ordered ZnGe<sub>0.5</sub>Si<sub>0.5</sub>N<sub>2</sub> (Pc, #7), +0.75% biaxial strain in the (001) plane; HSE06@PBE; calculated E<sub>g</sub>: 4.07 eV
SrPSe<sub>3</sub> (P2<sub>1</sub>/c, #14), +1.5% biaxial strain in the (001) plane, other dimensions held; HSE06@PBE; calculated E<sub>g</sub>: 3.05 eV